Calculated properties

DFT-HSE06 gives the (11-20) surface of Al2CTe in R3m (7.2 Å film) an E_vac − E_CBM of 3.62 eV. DFT-PBEsol gives the (110) surface of thortveitite-type In2Ge2O7 in C2/m (15.7 Å film) an E_vac − E_CBM of 5.81 eV. PBEsol+D3(BJ) gives a sheet of ordered In0.5Al0.25Ga0.25Se an E_vac − E_CBM of 3.78 eV. DFT-PBE predicts that the (001) surface of Ba2SnO4 in I4/mmm (6.7 Å film) has an E_vac − E_CBM of 1.42 eV. HSE06@PBE gives the InGaS3(11-20) surface in R3c (film thickness 12.7 Å) an E_vac − E_CBM of 4.90 eV. DFT-r2SCAN predicts that the (100) surface of GeSi3 in C2 (13.5 Å film, hydrogen-capped) has an E_vac − E_CBM of 4.11 eV. AM05 predicts that a sheet of MoWS4 in C2/m (2 layers) has an E_vac − E_CBM of 4.13 eV. When HfO2 (phase not stated) is measured, the electron affinity is 2.7 eV. HSE06@PBE gives the tetragonal hafnium dioxide(100) surface (film thickness 16.2 Å) an E_vac − E_CBM of 1.39 eV.